When tetragonal Na2ZnTiSe4 in I-4 is calculated with an optimally tuned hybrid (PBE-based), the tuned short-range Fock exchange fraction α is 33.3 % and the spread of the Wannier function used for tuning is 2.50 Å². When monoclinic H4BIO4 in P21 is calculated with r2SCAN+D4, the E_f is -1.3 eV/atom. When orthorhombic YSnSbO6 in Pna21 is calculated with r2SCAN, the conduction-band effective mass is 0.39 m_0. When rhombohedral tin telluride (SnTe) in R-3m is calculated with r2SCAN+rVV10, the mass per unit volume is 6.08 g/cc, the formation energy with respect to competing phases is 22 meV per atom, the cohesive energy is 3.25 eV/atom and the density of states at the Fermi level is 0.03 per eV per atom. Experiment gives SnTe (Fm-3m) a density of 6.478 g/cm³ and a cohesive energy of 568 kJ/mol (heats of formation).